[r2SCAN] non-polar orthorhombic (Pbcn) HfO2 with Ba on 3.12% of the cation sites and compensating vacancies on 1.56% of the O sites, clamped to the polar phase's (001) plane at +1% biaxial strain, in its own lowest orientation, one quasi-random Hf31BaO63 cell (remark: not checked against measurements): energy above the polar Pca2_1 film = 63.7 meV per formula unit
[PBEsol ΔSCF on r2SCAN geometries] α-quartz silica, point defect Pt_{i}, charge +2, atom: Si with 4 O at 1.57 to 1.70 Å, 2.7 Å from the defect (remark: such values missed their lab check; the frozen core may make Si's shifts 10 to 20% too large): ΔBE(Si 2p) vs. defect-free bulk = 2.61 eV